First-principles data

With transition-state theory on optB88-vdW//r²SCAN+rVV10, we obtain for bis(acetylacetonato)dioxomolybdenum adsorbed on a full inhibitor layer of aniline (bound by aniline → C6H6N* + ½ H2; 2.0 per nm²) on clean tungsten (110) surface (1.48 nm² supercell) (remark: not checked against measurements; with estimated vibrations) an Arrhenius activation energy for molecular desorption (250 °C) of 4.33 eV, a log10 of the rate constant for non-dissociative desorption in s⁻¹ at 150 °C of -28.7, a log10 of the rate constant for non-dissociative desorption in s⁻¹ at 250 °C of -18.8 and a log10 of the rate constant for non-dissociative desorption in s⁻¹ at 350 °C of -12.2.
Calculations on RuO4 adsorbed on a full inhibitor layer of 3-hexyne (bound by hexyne → C6H9* + ½ H2; 3.2 per nm²), less one molecule per cell, on clean ruthenium (0001) surface (1.57 nm² supercell) with transition-state theory on r²SCAN+rVV10 (remark: not checked against measurements; with estimated vibrations) yield an Arrhenius activation energy for molecular desorption (250 °C) of 4.01 eV, a log10 of the frequency factor for molecular desorption in s⁻¹ at 250 °C of 17.7, a log10 of the rate constant for non-dissociative desorption in s⁻¹ at 150 °C of -30.0, a log10 of the rate constant for non-dissociative desorption in s⁻¹ at 250 °C of -20.9 and a log10 of the rate constant for non-dissociative desorption in s⁻¹ at 350 °C of -14.7.
Calculations on trimethoxy(propyl)silane adsorbed on amorphous SiO2 with 4.1 OH per nm² (1.45 nm² cell) with transition-state theory on r²SCAN+rVV10 (remark: not checked against measurements; one patch of a glass that a learned potential made; the slab has a lower form) yield an Arrhenius activation energy for molecular desorption (250 °C) of 1.31 eV, a log10 of the frequency factor for molecular desorption in s⁻¹ at 250 °C of 20.5, a log10 of the rate constant for non-dissociative desorption in s⁻¹ at 150 °C of 4.8, a log10 of the rate constant for non-dissociative desorption in s⁻¹ at 250 °C of 7.8, a log10 of the rate constant for non-dissociative desorption in s⁻¹ at 350 °C of 9.9 and a log10 of the rate constant for non-dissociative desorption in s⁻¹ at 450 °C of 11.3.
Calculations on WF6 adsorbed on a full inhibitor layer of bis(dimethylamino)dimethylsilane (bound by SiMe2(NMe2)2 → SiC4H12N* + C2H6N*; 1.1 per nm²), less one molecule per cell, on clean TiN(100) surface (1.78 nm² supercell) with transition-state theory on optB88-vdW//r²SCAN+rVV10 (remark: not checked against measurements; its electronic state is in doubt; with estimated vibrations) yield an Arrhenius activation energy for molecular desorption (400 °C) of 3.47 eV, a log10 of the rate constant for non-dissociative desorption in s⁻¹ at 250 °C of -15.5, a log10 of the rate constant for non-dissociative desorption in s⁻¹ at 400 °C of -8.1 and a log10 of the rate constant for non-dissociative desorption in s⁻¹ at 550 °C of -3.4.
Calculations on tricarbonyl(trimethylenemethane)ruthenium adsorbed on amorphous Ta2O5 with 4.7 OH/nm² (1.27 nm² supercell) with transition-state theory on optB88-vdW//r²SCAN+rVV10 (remark: not checked against measurements; one patch of a glass that a learned potential made; the slab has a lower form) yield an Arrhenius activation energy for molecular desorption (250 °C) of 0.95 eV, a log10 of the rate constant for non-dissociative desorption in s⁻¹ at 150 °C of 6.1, a log10 of the rate constant for non-dissociative desorption in s⁻¹ at 250 °C of 8.3, a log10 of the rate constant for non-dissociative desorption in s⁻¹ at 350 °C of 9.8 and a log10 of the rate constant for non-dissociative desorption in s⁻¹ at 450 °C of 10.8.
Calculations on PH3 adsorbed on amorphous HfO2 with 6.7 OH per nm² (1.19 nm² cell) with transition-state theory on ωB97M-V//r²SCAN+rVV10 (remark: not checked against measurements; one patch of a glass that a learned potential made) yield an Arrhenius activation energy for molecular desorption (250 °C) of 0.49 eV, a log10 of the rate constant for non-dissociative desorption in s⁻¹ at 150 °C of 9.0, a log10 of the rate constant for non-dissociative desorption in s⁻¹ at 250 °C of 10.1, a log10 of the rate constant for non-dissociative desorption in s⁻¹ at 350 °C of 10.9 and a log10 of the rate constant for non-dissociative desorption in s⁻¹ at 450 °C of 11.4.
With transition-state theory on rev-vdW-DF2//r²SCAN+rVV10, we obtain for trichloro(propyl)silane adsorbed on clean molybdenum (110) surface (1.12 nm² supercell) (remark: this method missed its lab check on desorption) an Arrhenius activation energy for molecular desorption (250 °C) of 0.80 eV, a log10 of the rate constant for non-dissociative desorption in s⁻¹ at 150 °C of 8.0, a log10 of the rate constant for non-dissociative desorption in s⁻¹ at 250 °C of 9.8, a log10 of the rate constant for non-dissociative desorption in s⁻¹ at 350 °C of 11.1 and a log10 of the rate constant for non-dissociative desorption in s⁻¹ at 450 °C of 11.9.
Calculations on MoCl5 adsorbed on a full inhibitor layer of benzotriazole (bound by benzotriazole + OH* → C6H4N3* + H2O; 3.6 per nm²), less one molecule per cell, on amorphous Al2O3 with 7.2 OH per nm² (1.11 nm² cell) with transition-state theory on HSE06-D3(BJ)//r²SCAN+rVV10 (remark: not checked against measurements; one patch of a glass that a learned potential made; the slab has a lower form; with estimated vibrations) yield an Arrhenius activation energy for molecular desorption (400 °C) of 1.49 eV, a log10 of the rate constant for non-dissociative desorption in s⁻¹ at 250 °C of 4.5, a log10 of the rate constant for non-dissociative desorption in s⁻¹ at 400 °C of 7.7 and a log10 of the rate constant for non-dissociative desorption in s⁻¹ at 550 °C of 9.7.
With transition-state theory on r²SCAN+rVV10, we obtain for dimethylbis(methylcyclopentadienyl)hafnium adsorbed on AlN(0001) with three NH2 and one NH3 per four surface Al atoms (1.00 nm² supercell) (remark: not checked against measurements; the polar slab has an unscreened field) an Arrhenius activation energy for molecular desorption (250 °C) of 0.63 eV, a log10 of the frequency factor for molecular desorption in s⁻¹ at 250 °C of 17.4, a log10 of the rate constant for non-dissociative desorption in s⁻¹ at 150 °C of 9.9, a log10 of the rate constant for non-dissociative desorption in s⁻¹ at 250 °C of 11.3, a log10 of the rate constant for non-dissociative desorption in s⁻¹ at 350 °C of 12.3 and a log10 of the rate constant for non-dissociative desorption in s⁻¹ at 450 °C of 13.0.
With transition-state theory on optB88-vdW//r²SCAN+rVV10, we obtain for tricarbonyl(trimethylenemethane)ruthenium adsorbed on a full inhibitor layer of butylphosphonic acid (bound by BuPO3H2 + OH* → PC4H10O3* + H2O; 4.5 per nm²), less one molecule per cell, on hydroxylated m-ZrO2(-111) with 4.5 bridging OH/nm² (1.33 nm² supercell) (remark: not checked against measurements; the reference layer relaxed to a lower form; with estimated vibrations) an Arrhenius activation energy for molecular desorption (250 °C) of 0.66 eV, a log10 of the rate constant for non-dissociative desorption in s⁻¹ at 150 °C of 9.7, a log10 of the rate constant for non-dissociative desorption in s⁻¹ at 250 °C of 11.2 and a log10 of the rate constant for non-dissociative desorption in s⁻¹ at 350 °C of 12.2.
With transition-state theory on HSE06-D3(BJ)//r²SCAN+rVV10, we obtain for HfI4 adsorbed on a full inhibitor layer of butanal (bound by butanal → C4H8O*; 0.9 per nm²) on amorphous Si3N4 with 4.3 NH2 and 4.3 NH per nm² (1.16 nm² cell) (remark: not checked against measurements; one patch of a glass that a learned potential made; the slab has a lower form; with estimated vibrations) an Arrhenius activation energy for molecular desorption (250 °C) of 2.36 eV, a log10 of the rate constant for non-dissociative desorption in s⁻¹ at 150 °C of -8.8, a log10 of the rate constant for non-dissociative desorption in s⁻¹ at 250 °C of -3.4 and a log10 of the rate constant for non-dissociative desorption in s⁻¹ at 350 °C of 0.2.
Calculations on MoO2Cl2 adsorbed on a full inhibitor layer of (dimethylamino)trimethylsilane (bound by SiMe3(NMe2) + H* → SiC3H9* + C2H7N; 2.7 per nm²), less one molecule per cell, on amorphous WO3 with an OH density of 4.1 nm⁻², as a model of native W oxide (1.46 nm² supercell) with transition-state theory on HSE06-D3(BJ)//r²SCAN+rVV10 (remark: not checked against measurements; one patch of a glass that a learned potential made; with estimated vibrations) yield an Arrhenius activation energy for molecular desorption (400 °C) of 0.87 eV, a log10 of the rate constant for non-dissociative desorption in s⁻¹ at 250 °C of 9.6, a log10 of the rate constant for non-dissociative desorption in s⁻¹ at 400 °C of 11.5 and a log10 of the rate constant for non-dissociative desorption in s⁻¹ at 550 °C of 12.7.